formula	system	theory	remark	boron-11 quadrupole coupling constant (QCC) [MHz]	EFG asymmetry parameter η	Voronoi spin population of the atom [electrons]	spin-up minus spin-down p occupation in the atom's PAW sphere [electrons]
h-boron nitride	N_{B}, at the measured lattice, charge -1, spin 1/2, about Cs symmetry, nucleus: B with 3 N at 1.38 to 1.48 Å, 2.84 Å from the atom with the most spin, mean of 2 alike	hybrid DFT (HSE06)	a lower, rearranged state exists	3.61	0.50	0.016	0.007